Computed values

Formula	System	Functional	Remark	Result
Ru cluster (n = 5) deposited on α-cristobalite SiO2(101) with 4.9 Q³ (single) silanols per nm²	lowest in energy among the heaped or upright isomers	r2SCAN+rVV10	may include a change of the surface itself	minimum intra-cluster Ru-Ru bond length 2.24 Å; nearest-neighbour distance to surface O 2.24 Å; Bader net charge on the supported cluster (positive = electron-deficient) 0.03 e; m_s of the cluster (Hirshfeld, net) 2.1 μB; cluster–support adhesion energy, E_adh (gas-phase cluster fixed in the adsorbed geometry as reference, positive for binding) 2.29 eV
W_n cluster (n = 2) on Si(100)-(2×1) precovered with one OH + H pair per dimer, all OH on a single side of the dimer row	minimum-energy geometry found, adsorbate–surface reaction allowed	r2SCAN+rVV10	an atom lies within the surface; it reacts with the surface, and a lower structure may well be missing	minimum intra-cluster W-W bond length 2.45 Å; nearest-neighbour distance to surface O 1.89 Å; Bader net charge on the supported cluster (positive = electron-deficient) 0.87 e; m_s of the cluster (Hirshfeld, net) 0.9 μB; cluster–support adhesion energy, E_adh (gas-phase cluster fixed in the adsorbed geometry as reference, positive for binding) 6.87 eV
near-interfacial V_O defect with one N atom added, a-HfO2 on a-In2O3	1.0 angstroms inside the HfO2 (amorphous) from interface 1	HSE06	one site in one model; not checked against measurements	energy required to remove the N atom to a free neutral atom at fixed defect charge +1 3.60 eV; energy required to remove the N atom to a free neutral atom at fixed defect charge 0 4.74 eV
near-interfacial oxygen vacancy in the HfO2/Si(001) system	1.1 Å into the amorphous HfO2 from interface 1, the upper (001) face of Si against HfO2, total charge +1, reaction: H in the O vacancy → the vacancy + H on a nearby anion	HISS	one path at one site in one model; the products have a lower arrangement; not checked against measurements	reverse reaction barrier 1.32 eV; energy of the final state relative to the initial state 0.40 eV
gaseous Ti(C5Me5)⁻	triplet, anion of: (pentamethylcyclopentadienyl)titanium	ωB97X-D3(BJ)	a ground state's spin is unsure	charge on the Ti atom from Hirshfeld population analysis (HPA) -0.46 e; Hirshfeld charge on the pentamethylcyclopentadienyl ligand -0.54 e; Ti Hirshfeld spin population 1.92; Hirshfeld spin population on the pentamethylcyclopentadienyl ligand 0.09
aqueous-phase [Zn(H3SiO4)2(H2O)3]	trigonal bipyramidal, singlet, ligand bound by 2 O, protonated at O ×6; ligand, in any protonation state: silicate	ωB97M-V/SMD//B3LYP-D4 with 12 explicit outer waters	-	total intrinsic atomic orbital (IAO) charge on the outer waters 0.20 e
Nb(110) with 0.8 Cl per nm² on its terrace	etch step *NbCl4 + *Cl → NbCl5(g) (the Nb is an adatom, and takes Cl from the terrace), 1.23 nm² cell	rev-vdW-DF2//r2SCAN+rVV10	not checked against measurements; its electronic state is in doubt	reaction energy to the most stable adsorbed product state found 0.66 eV; desorption energy of the gas-phase product from its most stable adsorbed configuration found 6.04 eV
bcc-W(110) + 1 C adatom/cell	surface cell area 114 Å²	PBEsol + spin-orbit coupling + Boltzmann transport	the same calculation in r2SCAN missed its lab check	fraction of drift momentum lost in surface scattering, 1 - p (0 if specular) 0.364; dρ/d(1/t) per surface in the thick-film limit, averaged over transport directions 5.74 μΩ cm nm; resistivity size-effect coefficient per surface, Δρ × t, thick-film limit, transport along [001] 6.67 μΩ cm nm; resistivity size-effect coefficient per surface, Δρ × t, thick-film limit, transport along [1-10] 4.80 μΩ cm nm; diffuse scattering cross-section per defect, σ_diff 33.7 Å²; increase in ρt over the clean surface, normalized to 1 defect per nm² 5.32 μΩ cm nm